Calculated properties

Within r2SCAN+rVV10, GaP(110) [F4̄3m] deposited on ZnS(110) [F4̄3m] (remark: this method missed its lab check) is found to have a CBO (GaP − ZnS) of -0.02 eV.
CuAlTe₂(110) [I4̄2d] deposited on InAs(110) [F4̄3m] was studied in HSE06 (remark: this method missed its lab check), where its CBO (CuAlTe₂ − InAs) equals 1.88 eV.
F-43m AlAs(110) on I-42d CuInS2(110) was studied in r2SCAN+rVV10 (remark: this method missed its lab check), where its CBO (AlAs − CuInS₂) equals 1.13 eV.
ZnS(110) [F4̄3m] deposited on CuAlSe₂(110) [I4̄2d] was studied in r2SCAN+rVV10 with HSE06 band edges (remark: this method missed its lab check), where its CBO (ZnS − CuAlSe₂) equals 0.07 eV.
F-43m GaAs(100) on F-43m GaP(100), fit 2 was studied in r2SCAN+rVV10 with dielectric-dependent hybrid r2SCAN band edges (remark: this method missed its lab check), where its CBO (GaAs − GaP) equals -0.45 eV.
Measurements on the interface of InP with CdS find a conduction band offset of 0.3 eV (in size, (100) face, crystalline CdS on InP(100), photoemission). Within r2SCAN+rVV10, CdS(110) [F4̄3m] deposited on InP(110) [F4̄3m] (remark: this method missed its lab check) is found to have a CBO (CdS − InP) of -0.29 eV.
GaAs(110) [F4̄3m] deposited on CdS(110) [F4̄3m] was studied in r2SCAN+rVV10 (remark: this method missed its lab check), where its CBO (GaAs − CdS) equals 0.61 eV.
Measurements on the interface of InAs with GaSb find a conduction band offset of 0.88 eV (GaSb's edge is the higher, 300 K). GaSb(110) [F4̄3m] deposited on InAs(110) [F4̄3m] was studied in r2SCAN+rVV10 with HSE06 band edges (remark: this method missed its lab check), where its CBO (GaSb − InAs) equals 0.90 eV.
When the interface of GaSb with AlSb is measured, the conduction band offset is 0.51 eV (in size, (100) face, AlSb on GaSb(100), photoemission). GaSb(100) [F4̄3m] deposited on AlSb(100) [F4̄3m], coincidence cell 2 was studied in r2SCAN+rVV10 (remark: this method missed its lab check), where its CBO (GaSb − AlSb) equals -0.48 eV.
Within r2SCAN+rVV10 with HSE06 band edges, BaTiO₃(100) [Amm2] deposited on TlBiTe₂(101̄4) [R3̄m] is found to have a CBO (BaTiO₃ − TlBiTe₂) of 0.59 eV.
CuInS₂(110) [I4̄2d] deposited on GaAs(110) [F4̄3m] was studied in r2SCAN+rVV10 (remark: this method missed its lab check), where its CBO (CuInS₂ − GaAs) equals -0.64 eV.
Within r2SCAN+rVV10 with dielectric-dependent hybrid r2SCAN band edges, ZnS(110) [F4̄3m] deposited on Si(110) [Fd3̄m] (remark: this method missed its lab check) is found to have a CBO (ZnS − Si) of 0.91 eV.
Within r2SCAN+rVV10 with dielectric-dependent hybrid r2SCAN band edges, BeTe(110) [F4̄3m] deposited on ZnS(110) [F4̄3m] (remark: this method missed its lab check) is found to have a CBO (BeTe − ZnS) of 0.63 eV.
InAs(110) [F4̄3m] deposited on CuGaTe₂(110) [I4̄2d] was studied in r2SCAN+rVV10 with HSE06 band edges (remark: this method missed its lab check), where its CBO (InAs − CuGaTe₂) equals -1.09 eV.
CuGaSe₂(110) [I4̄2d] deposited on ZnSe(110) [F4̄3m] was studied in HSE06 (remark: this method missed its lab check), where its CBO (CuGaSe₂ − ZnSe) equals -0.19 eV.
Within r2SCAN+rVV10 with dielectric-dependent hybrid r2SCAN band edges, F-43m CdS(110) on F-43m InAs(110) (remark: this method missed its lab check) is found to have a CBO (CdS − InAs) of 0.74 eV.